First-principles data

gas-phase dissociative electron attachment e⁻ + MoCl(PMe3) → Mo(PMe3) + Cl⁻ by ωB97M-V//ωB97X-D3(BJ) (remark: not checked against measurements; a ground state's spin is unsure) → 0 K thermochemical threshold energy 1.47 eV
gas-phase ion-pair formation e⁻ + BMeI → BI⁻ + CH3⁺ + e⁻ by PBE0-D3(BJ)//ωB97X-D3(BJ) (remark: not checked against measurements) → 0 K thermochemical threshold energy 12.50 eV
Cl⁻ formation from gaseous WCl₄(OH) by electron-induced ion-pair dissociation, leaving WCl₃(OH)⁺ by B2GP-PLYP-D3(BJ)//ωB97X-D3(BJ) (remark: not checked against measurements) → 0 K thermochemical threshold energy 7.31 eV
gas-phase DI channel e⁻ + AsF₂Br → 2e⁻ + AsFBr⁺ + F by ωB97M-V//ωB97X-D3(BJ) (remark: not checked against measurements) → 0 K thermochemical threshold energy 13.34 eV
gas-phase ion-pair formation e⁻ + In(allyl)Me → InMe⁺ + allyl⁻ + e⁻ by r2SCAN-D4//ωB97X-D3(BJ) (remark: not checked against measurements) → 0 K thermochemical threshold energy 7.43 eV
gas-phase dissociative ionization e⁻ + nHexNH2 → CH3CH2CH2CH2CH2 + CH2NH2⁺ + 2 e⁻, parent molecule: hexylamine by B2GP-PLYP-D3(BJ)//ωB97X-D3(BJ) (remark: this method's mean absolute error is over its lab check's limit) → 0 K thermochemical threshold energy 9.61 eV
the gas-phase dissociative ionization e⁻ + TaI3 → TaI2 + I⁺ + 2 e⁻ by PBE0-D3(BJ)//ωB97X-D3(BJ) (remark: not checked against measurements; includes a large, rough spin-orbit shift; a ground state's spin is unsure) → 0 K thermochemical threshold energy 13.75 eV
gas-phase dissociative electron attachment e⁻ + Ni(MeCp)H → Ni(MeCp) + H⁻ by PBE0-D3(BJ)//ωB97X-D3(BJ) (remark: not checked against measurements) → 0 K thermochemical threshold energy 2.29 eV
the gas-phase dissociative ionization e⁻ + H2CN → CH2 + N⁺ + 2 e⁻, parent molecule: methaniminyl radical by ωB97M-V//ωB97X-D3(BJ) (remark: not checked against measurements) → 0 K thermochemical threshold energy 21.03 eV
gas-phase ion-pair formation e⁻ + TiF4(SMe2) → TiF3(SMe2)⁺ + F⁻ + e⁻ by r2SCAN-D4//ωB97X-D3(BJ) (remark: not checked against measurements) → 0 K thermochemical threshold energy 9.09 eV
gas-phase dissociative ionization e⁻ + B(allyl)Me2 → BMe2⁺ + allyl + 2 e⁻ by ωB97M-V//ωB97X-D3(BJ) (remark: not checked against measurements) → 0 K thermochemical threshold energy 9.65 eV
gas-phase dissociative ionization e⁻ + TiCl2(NMe2) → TiCl2 + NMe2⁺ + 2 e⁻ by r2SCAN-D4//ωB97X-D3(BJ) (remark: not checked against measurements; a ground state's spin is unsure; the ion is taken intact, though it has a lower isomer) → 0 K thermochemical threshold energy 12.11 eV
gas-phase dissociative ionization e⁻ + InH3(NCMe) → InH2(NCMe)⁺ + H + 2 e⁻, NCMe: acetonitrile by PBE0-D3(BJ)//ωB97X-D3(BJ) (remark: not checked against measurements) → 0 K thermochemical threshold energy 8.35 eV
the gas-phase dissociative ionization e⁻ + Ta(SiH3)F4 → TaF4 + SiH3⁺ + 2 e⁻ by PBE0-D3(BJ)//ωB97X-D3(BJ) (remark: not checked against measurements) → 0 K thermochemical threshold energy 10.50 eV
gas-phase dissociative ionization e⁻ + (CH2SiH2)2 → C2H7Si2⁺ (SMILES [CH]1[SiH2]C[SiH2]1) (rearranged) + H + 2 e⁻, parent molecule: 1,3-disilacyclobutane by CCSD(T)//ωB97X-D3(BJ) (remark: not checked against measurements) → 0 K thermochemical threshold energy 10.74 eV
electron-induced cleavage of a free AlF(OH) molecule into neutral AlF, the OH⁺ fragment ion and 2 outgoing electrons by PBE0-D3(BJ)//ωB97X-D3(BJ) (remark: not checked against measurements) → 0 K thermochemical threshold energy 16.25 eV
gas-phase dissociative electron attachment e⁻ + W(NtBu)2(NMe2) → W(NtBu)2⁻ + NMe2 by B2GP-PLYP-D3(BJ)//ωB97X-D3(BJ) (remark: not checked against measurements) → 0 K thermochemical threshold energy 2.88 eV
the gas-phase dissociative ionization e⁻ + BHMe2 → BHMe⁺ + CH3 + 2 e⁻ by r2SCAN-D4//ωB97X-D3(BJ) (remark: not checked against measurements) → 0 K thermochemical threshold energy 11.27 eV
the gas-phase dissociative electron attachment e⁻ + 1-C6H12 → CH3CH2CH2CHCHCH2 + H⁻, parent molecule: 1-hexene by B2GP-PLYP-D3(BJ)//ωB97X-D3(BJ) (remark: not checked against measurements) → 0 K thermochemical threshold energy 3.01 eV
appearance of F⁺ from gaseous HfF₂(NH₃) under electron impact (co-products: HfF(NH₃) + 2 e⁻) by r2SCAN-D4//ωB97X-D3(BJ) (remark: not checked against measurements; the spin-orbit correction may lower a closed shell slightly too much) → 0 K thermochemical threshold energy 24.37 eV
H⁻ formation from gaseous CHI₂ by electron-induced ion-pair dissociation, leaving CI₂⁺ by PBE0-D3(BJ)//ωB97X-D3(BJ) (remark: not checked against measurements) → 0 K thermochemical threshold energy 11.37 eV
gas-phase ion-pair formation e⁻ + Si(NSi2H6) → Si⁻ + NSi2H6⁺ (rearranged) + e⁻ by B2GP-PLYP-D3(BJ)//ωB97X-D3(BJ) (remark: not checked against measurements) → 0 K thermochemical threshold energy 9.02 eV
gas-phase dissociative ionization e⁻ + C2HF3 → CF2=CH + F⁺ + 2 e⁻, parent molecule: trifluoroethylene by PBE0-D3(BJ)//ωB97X-D3(BJ) → 0 K thermochemical threshold energy 22.50 eV
gas-phase dissociative electron attachment e⁻ + SnMe2(NMe2) → SnMe2 + NMe2⁻ by r2SCAN-D4//ωB97X-D3(BJ) (remark: not checked against measurements) → 0 K thermochemical threshold energy 1.18 eV